[GGA-PBEsol] ordered Ba₃Sn₀.₅Si₀.₅O₅ (I4̄2m): theoretical density = 6.086 g/cm3, ⟨dNN⟩ = 2.172 Å, unit-cell parameter a = 7.230 Å, c-axis length = 11.80 Å, average distance between Si and its 4 nearest neighbours = 1.661 Å, average distance between Sn and its 4 nearest neighbours = 1.937 Å
[r²SCAN] Zr2Ti2NbN5 (C2/m), (100) surface, 17.9 Å film: N(E) within ~0.2 eV of EF = 0.353 states/eV per atom
[r2SCAN+D3(BJ)-ATM+SOC] ordered GaP₀.₅As₀.₅ (Cm), neutral P vacancy defect (VP) (site 1 of 2), 32-atom cell, from the pure elements (remark: doubtful: it includes the strain energy of another functional's geometry): formation energy E_f = 3.9 eV
[rVV10] In₃Te₄ (R3̄m), Se replacing Te (SeTe) (3-fold site), 1 in 16: N(E) within ~0.4 eV of EF = 0.321 states/eV per atom